First-principles data

With transition-state theory on HSE06-D3(BJ)//r2SCAN+rVV10 with a ωB97M-V cluster correction, we obtain for the reaction NH3(g) → NH2* + H* (dissociative adsorption) at the two atoms of the upper terrace's last dimer (bare Si and bare Si) on stepped silicon (001)-(2×1) surface, rebonded SB edge structure, all other surface sites capped by H (lateral cell area of 4.73 nm²) (remark: r2SCAN+rVV10 missed its lab check on barriers) a log k (base 10, s⁻¹) referenced to the adsorbed state, T = 1000 °C of 9.9. With transition-state theory on RPBE//r2SCAN+rVV10, we obtain for the reaction PH3(g) → PH2* + H* (dissociative adsorption) at the two atoms of one dimer (bare Si and bare Si) on clean Si0.5Ge0.5(001)-2×1 (2.46 nm² cell) (remark: r2SCAN+rVV10 missed its lab check on barriers; one random arrangement of the alloy) a log k (base 10, s⁻¹) referenced to the adsorbed state, T = 800 °C of 9.1 and a log k (base 10, s⁻¹) referenced to the adsorbed state, T = 1000 °C of 9.6. With transition-state theory on ωB97M-V//r2SCAN+rVV10, we obtain for the reaction O-H* + SiH(NMe2)3 → O-Si(NMe2)3* + H2 (first ligand exchange) on α-cristobalite SiO₂(101) with single silanols (one OH per surface Si) at 4.9 per nm² (lateral cell area of 1.63 nm²) (remark: r2SCAN+rVV10 missed its lab check on barriers) a log k (base 10, s⁻¹) referenced to the adsorbed state, T = 100 °C of -12.1, a log k (base 10, s⁻¹) referenced to the adsorbed state, T = 200 °C of -6.8, a log k (base 10, s⁻¹) referenced to the adsorbed state, T = 300 °C of -3.3 and a log k (base 10, s⁻¹) referenced to the adsorbed state, T = 400 °C of -0.8.